Simulation summary

PET-OMat-S (machine-learned potential) predicts that Al<sub>5</sub>As<sub>4</sub>In<sub>2</sub>Sb<sub>3</sub> (space group R3m) (remark: without LO-TO splitting) has a highest zone-center phonon frequency of 358 cm-1. MACE-MPA-0+D3(BJ) (machine-learned potential) predicts that double perovskite Ba<sub>2</sub>O<sub>6</sub>ScTa (space group Fm-3m) has a volume of 14.1 Å³/atom. HSE06 predicts that Cs2SnH5F (space group I4mm) has a computed band gap of 3.22 eV. r2SCAN+rVV10 gives W2ZrS5Te (space group Cm) (remark: doubtful) a hole mass (harmonic mean over directions) of 2.040 m_e. LDA gives C30H20 (space group P-1) (at 2 GPa) (remark: doubtful) a hole mass (harmonic mean over directions) of 6.032 m_e. r²SCAN predicts that Ag<sub>2</sub>Ba (space group Cmmm) (remark: doubtful: it includes the strain energy of another functional's geometry) has a formation energy of -0.28 eV/atom. r²SCAN gives SiSn (space group I-4) (-1.6% biaxial strain in the (001) plane) a volume of 26.3 Å³/atom. PBEsol gives CaCu4As2 (space group R-3m) (+3.6% shear strain between [11-20] and [1-100]) a computed band gap of 0.00 eV. PBEsol gives F<sub>2</sub>Fr<sub>3</sub>H (space group P-3m1) a mean electron effective mass of 0.36 m_e. HSE06+D3(BJ) gives HfSnTaTe<sub>6</sub> (space group P3m1) (+3% uniaxial strain along [11-20], other dimensions held) a computed band gap of 0.00 eV. HSE06 gives O<sub>7</sub>Pr<sub>2</sub>Sc<sub>2</sub>Sr (space group I4/mmm) a largest spin moment on one atom of 1.902 μB. r²SCAN predicts that CuZrPO5 (space group C2/c) (remark: doubtful) has a hole mass (harmonic mean over directions) of 6.123 m_e. GFN1-xTB (tight binding) gives Rh7Sn (space group Fm-3m) a lowest optical phonon at the zone centre (negative if imaginary) of 119.7 cm⁻¹. HSE06 predicts that MgH12TeO9 (space group R3) has a computed smallest direct gap of 5.985 eV. PET-OMAD-S (machine-learned potential) gives Hg<sub>2</sub>MgTe<sub>6</sub>Zn<sub>3</sub> (space group Pmm2) (at 3 GPa) a volume of 29.2 Å³/atom. DSH predicts that HgSe (space group Pnma) has a computed band gap of 2.14 eV. In experiments on HgSe (F-43m), the band gap is 0.0 eV (zero-gap material). r²SCAN gives Co<sub>2</sub>Hf<sub>3</sub>Ni<sub>2</sub>Si<sub>5</sub> (space group Pmm2) (at 12 GPa) a volume of 14.2 Å³/atom. PBEsol predicts that GaNbO<sub>4</sub> (gallium niobate) (space group Cmmm) has a hole mass (harmonic mean over directions) of 1.756 m_e, a shear modulus (Hill average) of 97.41 GPa, a Young's modulus (Hill average) of 251.5 GPa, a Poisson's ratio (Hill average) of 0.291 and a longitudinal speed of sound in a polycrystal of 7.573 km/s. PET-MAD-S 1.6 (machine-learned potential) gives hcp copper a shear modulus (Hill average) of 48.73 GPa, a Young's modulus (Hill average) of 130.8 GPa, an energy relative to the fcc structure of 10.66 meV/atom, a Poisson's ratio (Hill average) of 0.342, a longitudinal speed of sound in a polycrystal of 4.692 km/s and a transverse speed of sound in a polycrystal of 2.300 km/s. As measured, Cu (Fm-3m) has a shear modulus of 48.3 GPa (293 K, 99.9% purity), a Poisson's ratio of 0.34 (isotropic), a longitudinal speed of sound of 4660 m/s (sheet, grade M-1, acoustic wave velocities) and a transverse speed of sound of 2.27 km/s (298 K). As measured, Cu (phase not stated) has a Young's modulus of 121 GPa (75 K, storage modulus, DMA reference material). HSE06 predicts that In2GaAlN4 (space group Imm2) (+1% biaxial strain in the (001) plane) has a lattice constant a of 3.441 Å, a lattice constant b of 9.332 Å, a lattice constant c of 6.651 Å, a density of 5.947 g/cm³, a mean distance to the nearest neighbour of 1.970 Å and a shortest distance from Al to its first shell of neighbours of 1.931 Å. PBEsol gives GeMo<sub>2</sub>Si<sub>3</sub>Ta<sub>4</sub>Zr<sub>2</sub> (space group C2) a volume of 16.3 Å³/atom. r²SCAN predicts that Ba2TiPbO6 (space group P4/mmm) has a density of 7.291 g/cm³, a mean distance to the nearest neighbour of 2.184 Å, a lattice constant a of 4.153 Å, a lattice constant c of 8.260 Å and a mean distance from the Pb site to its 6 nearest neighbours of 2.122 Å. HSE06 gives LaMnNSi (space group P4/nmm) (remark: doubtful: it includes the strain energy of another functional's geometry) a formation energy of -0.73 eV/atom. rSCAN gives ordered TiIn<sub>0.8</sub>Ga<sub>0.2</sub> (space group P4/mmm) (remark: doubtful: it includes the strain energy of another functional's geometry) a formation energy of -0.31 eV/atom.